{"compound": "Si-terminated MnP-type NiSi(001) with 7.8 O atoms per nm², deposited at random and annealed", "system": "configurational average over 2 samples, terminating layer 0.59 Å above the subsurface (Ni) layer as cut, surface cell of 103 Å²", "method": "r2SCAN + Boltzmann transport", "remark": "this method missed its lab check on pure metals; the bare face reconstructs in this cell", "diffuseness 1 - p of electron scattering (share of drift momentum lost, 0 if specular)": 0.601, "added resistivity times thickness per surface of a thick film (averaged over current directions) [μΩ cm nm]": 10.62, "added resistivity times thickness per surface of a thick film (current along [010]) [μΩ cm nm]": 15.71, "added resistivity times thickness per surface of a thick film (current along [100]) [μΩ cm nm]": 5.61}
{"compound": "Al-adsorbed fcc Ir(111), 1 Al atom per simulation cell", "system": "surface cell area 102 Å²", "method": "PBEsol + Boltzmann transport", "remark": "the same calculation in r2SCAN missed its lab check", "diffuseness 1 - p of electron scattering (share of drift momentum lost, 0 if specular)": 0.685, "added resistivity times thickness per surface of a thick film [μΩ cm nm]": 4.03, "diffuse-scattering cross-section per defect [Å²]": 15.3, "rise in resistivity times thickness over the clean surface's, scaled to one defect per nm² [μΩ cm nm]": 0.90}
{"compound": "Si-terminated fluorite NiSi2(111) with a flat, clean surface", "system": "cut with its top layer 1.55 Å above the next (Si) layer, primitive surface cell", "method": "LAK + Boltzmann transport", "remark": "the same calculation in r2SCAN missed its lab check on pure metals", "diffuseness 1 - p of electron scattering (share of drift momentum lost, 0 if specular)": 0.521, "added resistivity times thickness per surface of a thick film [μΩ cm nm]": 16.31, "diffuseness 1 - p of electron scattering (share of drift momentum lost, 0 if specular) (before relaxation)": 0.521, "added resistivity times thickness per surface of a thick film (if it were fully diffuse) [μΩ cm nm]": 31.33}
{"compound": "Zr-terminated ZrSi(010) surface, CrB structure type, atomically flat and clean", "system": "terminated with the top layer 0.67 Å above the next ((Si)) layer, (1×1) surface cell", "method": "LAK + Boltzmann transport", "remark": "the same calculation in r2SCAN missed its lab check on pure metals", "diffuseness 1 - p of electron scattering (share of drift momentum lost, 0 if specular)": 0.050, "added resistivity times thickness per surface of a thick film (averaged over current directions) [μΩ cm nm]": 1.76, "added resistivity times thickness per surface of a thick film (current along [001]) [μΩ cm nm]": 2.41, "added resistivity times thickness per surface of a thick film (current along [100]) [μΩ cm nm]": 1.12, "diffuseness 1 - p of electron scattering (share of drift momentum lost, 0 if specular) (before relaxation)": 0.059, "added resistivity times thickness per surface of a thick film (if it were fully diffuse) [μΩ cm nm]": 35.02}
{"compound": "bcc W(110) roughened by 0.5 monolayer of its own atoms on random lattice sites", "system": "mean over 2 configurations, 114 Å² surface unit cell", "method": "LAK + Boltzmann transport", "remark": "the same calculation in r2SCAN missed its lab check", "diffuseness 1 - p of electron scattering (share of drift momentum lost, 0 if specular)": 0.651, "added resistivity times thickness per surface of a thick film (averaged over current directions) [μΩ cm nm]": 10.63, "added resistivity times thickness per surface of a thick film (current along [001]) [μΩ cm nm]": 14.47, "added resistivity times thickness per surface of a thick film (current along [1-10]) [μΩ cm nm]": 6.76}
{"compound": "Si-terminated MnP-type PdSi(001) with a flat, clean surface", "system": "cut with its top layer 0.73 Å above the next (Pd) layer, primitive surface cell", "method": "LAK + Boltzmann transport", "remark": "the same calculation in r2SCAN missed its lab check on pure metals", "diffuseness 1 - p of electron scattering (share of drift momentum lost, 0 if specular)": 0.205, "added resistivity times thickness per surface of a thick film (averaged over current directions) [μΩ cm nm]": 4.08, "added resistivity times thickness per surface of a thick film (current along [010]) [μΩ cm nm]": 7.01, "added resistivity times thickness per surface of a thick film (current along [100]) [μΩ cm nm]": 1.16, "diffuseness 1 - p of electron scattering (share of drift momentum lost, 0 if specular) (before relaxation)": 0.206, "added resistivity times thickness per surface of a thick film (if it were fully diffuse) [μΩ cm nm]": 19.91}
{"compound": "S-adsorbed fcc Cu(110), 1 S atom per simulation cell", "system": "surface cell area 108 Å²", "method": "LAK + Boltzmann transport", "remark": "the same calculation in r2SCAN missed its lab check", "diffuseness 1 - p of electron scattering (share of drift momentum lost, 0 if specular)": 0.414, "added resistivity times thickness per surface of a thick film (averaged over current directions) [μΩ cm nm]": 5.46, "added resistivity times thickness per surface of a thick film (current along [1-10]) [μΩ cm nm]": 4.68, "added resistivity times thickness per surface of a thick film (current along [001]) [μΩ cm nm]": 6.25, "diffuse-scattering cross-section per defect [Å²]": 33.0, "rise in resistivity times thickness over the clean surface's, scaled to one defect per nm² [μΩ cm nm]": 4.35}
{"compound": "C54 TiSi2(001) with 8.3 F atoms per nm², deposited at random and annealed", "system": "mean of 2 samples, 157 Å² surface cell, with a the shortest axis and c the longest", "method": "LAK + Boltzmann transport", "remark": "the same calculation in r2SCAN missed its lab check on pure metals; the bare face reconstructs in this cell", "diffuseness 1 - p of electron scattering (share of drift momentum lost, 0 if specular)": 0.574, "added resistivity times thickness per surface of a thick film (averaged over current directions) [μΩ cm nm]": 9.40, "added resistivity times thickness per surface of a thick film (current along [100]) [μΩ cm nm]": 10.28, "added resistivity times thickness per surface of a thick film (current along [010]) [μΩ cm nm]": 8.50}
{"compound": "D022 Al3Hf(112) roughened by 0.5 monolayer of its own atoms on random lattice sites", "system": "mean over 2 configurations, 116 Å² surface unit cell", "method": "r2SCAN + Boltzmann transport", "remark": "this method missed its lab check on pure metals", "diffuseness 1 - p of electron scattering (share of drift momentum lost, 0 if specular)": 0.873, "added resistivity times thickness per surface of a thick film (averaged over current directions) [μΩ cm nm]": 23.14, "added resistivity times thickness per surface of a thick film (current along [11-1]) [μΩ cm nm]": 27.10, "added resistivity times thickness per surface of a thick film (current along [1-10]) [μΩ cm nm]": 19.17}
{"compound": "Os2Al3-type Ru2Al3(110) roughened by a half-monolayer strip of its own atoms between two straight steps", "system": "terraces ~14.3 Å wide, 124 Å² lateral cell", "method": "PBEsol + Boltzmann transport", "remark": "the same calculation in r2SCAN missed its lab check on pure metals", "diffuseness 1 - p of electron scattering (share of drift momentum lost, 0 if specular)": 0.810, "added resistivity times thickness per surface of a thick film (averaged over current directions) [μΩ cm nm]": 40.09, "added resistivity times thickness per surface of a thick film (current along [1-10], parallel to the steps) [μΩ cm nm]": 18.27, "added resistivity times thickness per surface of a thick film (current along [001], across the steps) [μΩ cm nm]": 61.84}
{"compound": "fluorite AuAl2(110) under a thin melt-quenched SiO2 layer", "system": "layer with 39 atoms nm⁻², mean of 2 structures, cell cross-section 153 Å²", "method": "LAK + Boltzmann transport", "remark": "the same calculation in r2SCAN missed its lab check on pure metals; a learned potential made the layer; the bare face reconstructs in this cell", "diffuseness 1 - p of electron scattering (share of drift momentum lost, 0 if specular)": 0.825, "added resistivity times thickness per surface of a thick film (averaged over current directions) [μΩ cm nm]": 14.66, "added resistivity times thickness per surface of a thick film (current along [1-10]) [μΩ cm nm]": 14.73, "added resistivity times thickness per surface of a thick film (current along [001]) [μΩ cm nm]": 14.59}
{"compound": "hcp Ru(11-20) dosed at random with O to 7.5 atoms/nm² and then annealed", "system": "mean over 2 configurations, 80 Å² surface unit cell", "method": "LAK + Boltzmann transport", "remark": "the same calculation in r2SCAN missed its lab check", "diffuseness 1 - p of electron scattering (share of drift momentum lost, 0 if specular)": 0.830, "added resistivity times thickness per surface of a thick film (averaged over current directions) [μΩ cm nm]": 6.37, "added resistivity times thickness per surface of a thick film (current along [0001]) [μΩ cm nm]": 3.49, "added resistivity times thickness per surface of a thick film (current along [1-100]) [μΩ cm nm]": 9.25}
{"compound": "Si-terminated fluorite CoSi2(111) roughened by a compact island of about half a monolayer of its own atoms", "system": "cut with its top layer 0.77 Å above the next (Co) layer, 147 Å² surface cell", "method": "PBEsol + Boltzmann transport", "remark": "the same calculation in r2SCAN missed its lab check on pure metals", "diffuseness 1 - p of electron scattering (share of drift momentum lost, 0 if specular)": 0.758, "added resistivity times thickness per surface of a thick film [μΩ cm nm]": 14.09}
{"compound": "P-3m1 Pt2Al3(01-12) with one adsorbed H atom per cell", "system": "surface cell area 151 Å²", "method": "LAK + Boltzmann transport", "remark": "the same calculation in r2SCAN missed its lab check on pure metals", "diffuseness 1 - p of electron scattering (share of drift momentum lost, 0 if specular)": 0.574, "added resistivity times thickness per surface of a thick film (averaged over current directions) [μΩ cm nm]": 16.73, "added resistivity times thickness per surface of a thick film (current along [2-1-10]) [μΩ cm nm]": 4.56, "added resistivity times thickness per surface of a thick film (current along [01-1-1]) [μΩ cm nm]": 29.01, "diffuse-scattering cross-section per defect [Å²]": 7.5, "rise in resistivity times thickness over the clean surface's, scaled to one defect per nm² [μΩ cm nm]": 2.20}
{"compound": "I4/mmm Pt2Si(112) with one adsorbed H atom per cell", "system": "surface cell area 137 Å²", "method": "r2SCAN + Boltzmann transport", "remark": "this method missed its lab check on pure metals", "diffuseness 1 - p of electron scattering (share of drift momentum lost, 0 if specular)": 0.840, "added resistivity times thickness per surface of a thick film (averaged over current directions) [μΩ cm nm]": 25.19, "added resistivity times thickness per surface of a thick film (current along [11-1]) [μΩ cm nm]": 21.31, "added resistivity times thickness per surface of a thick film (current along [1-10]) [μΩ cm nm]": 29.05, "diffuse-scattering cross-section per defect [Å²]": 7.0, "rise in resistivity times thickness over the clean surface's, scaled to one defect per nm² [μΩ cm nm]": 2.11}
{"compound": "bcc Mo(110) roughened by a half-monolayer strip of its own atoms between two straight steps", "system": "terraces ~12.9 Å wide, 70 Å² lateral cell", "method": "LAK + Boltzmann transport", "remark": "the same calculation in r2SCAN missed its lab check", "diffuseness 1 - p of electron scattering (share of drift momentum lost, 0 if specular)": 0.523, "added resistivity times thickness per surface of a thick film (averaged over current directions) [μΩ cm nm]": 5.69, "added resistivity times thickness per surface of a thick film (current along [1-1-1], parallel to the steps) [μΩ cm nm]": 3.65, "added resistivity times thickness per surface of a thick film (current along [1-12], across the steps) [μΩ cm nm]": 7.70}